First-principles data

compound & space group & method & theoretical distance of the quasiparticle gap (G₀W₀ with SOC) from 2.3 eV [eV] \\
\hline
Li4CdP2 & R3m & derived from G0W0@r²SCAN (with r²SCAN's spin-orbit coupling added) & 0.26 \\